Simulation summary

Crystal; Case; Theory; Remark; Passivation reaction energy (negative if exothermic) exchanging atoms with F2 molecules (Fermi level at mid-gap of amorphous InGaZnO4) [eV]; Passivation reaction energy (negative if exothermic) from HF, releasing 1/2 H2 (Fermi level at mid-gap of amorphous InGaZnO4) [eV]
oxygen vacancy with incorporated fluorine near the interface between amorphous SiO2 and the amorphous InGaZnO4 beneath it; 2.2 Å into the a-InGaZnO4 from interface 2; r2SCAN meta-GGA; "one site in one model; the defect moves or rebonds away from this site; an unsure charge correction; a lower structure may be missing; not checked against measurements"; -3.47; -0.65